DFT results

[the bands' velocities (r2SCAN, with PBEsol's spin-orbit correction)] orthorhombic Sc₂HgN (space group Cmcm, #63): ħω_p (r2SCAN, incl. any SOC correction) = 2.60 eV
[the bands' velocities (r2SCAN, with PBEsol's spin-orbit correction)] LiPt7 (space group Fm-3m): ħω_p (r2SCAN, incl. any SOC correction) = 5.83 eV
[the bands' velocities (r2SCAN, with PBEsol's spin-orbit correction)] monoclinic BiTeSe₄ (space group P2/m, #10): ħω_p (r2SCAN, incl. any SOC correction) = 2.53 eV
[the bands' velocities (r2SCAN, with PBEsol's spin-orbit correction)] orthorhombic Sc₂HfN₃ (space group Immm, #71), spin-orbit: if heavy: ħω_p (r2SCAN, incl. any SOC correction) = 5.70 eV
[the bands' velocities (r2SCAN, with PBEsol's spin-orbit correction)] SrGaSn (space group P63/mmc): ħω_p (r2SCAN, incl. any SOC correction) = 1.89 eV
[the bands' velocities (r2SCAN, with PBEsol's spin-orbit correction)] tetragonal Ta₂Ga₅ (space group P4/mbm, #127): ħω_p (r2SCAN, incl. any SOC correction) = 3.33 eV
[the bands' velocities (r2SCAN, with PBEsol's spin-orbit correction)] zeta-Ta₄C₃: ħω_p (r2SCAN, incl. any SOC correction) = 3.82 eV
[the bands' velocities (r2SCAN, with PBEsol's spin-orbit correction)] tetragonal ScHfN₂ (space group I4₁/amd, #141), spin-orbit: if heavy: ħω_p (r2SCAN, incl. any SOC correction) = 6.75 eV
[the bands' velocities (r2SCAN, with PBEsol's spin-orbit correction)] tetragonal Zr₂CuSb₃ (space group P4̄m2, #115): ħω_p (r2SCAN, incl. any SOC correction) = 3.51 eV
[the bands' velocities (r2SCAN, with PBEsol's spin-orbit correction)] tetragonal KNa₈Tl₄ (space group I4/mmm, #139): ħω_p (r2SCAN, incl. any SOC correction) = 3.83 eV
[the bands' velocities (r2SCAN, with PBEsol's spin-orbit correction)] tetragonal Ca₄CdTl₃ (space group I4/mmm, #139): ħω_p (r2SCAN, incl. any SOC correction) = 4.62 eV
[the bands' velocities (r2SCAN, with PBEsol's spin-orbit correction)] orthorhombic ScHfGe₄ (space group Amm2, #38): ħω_p (r2SCAN, incl. any SOC correction) = 4.40 eV